DFT results

1. CaPtO3 (P6322): DFT-r2SCAN (remark: doubtful) harmonic mean of the directional hole effective masses 2.368 m₀